r²SCAN+D3(BJ)-ATM predicts that ordered In2Se2.5S0.5 in No. 8 has a calculated band-gap energy of 0.96 eV.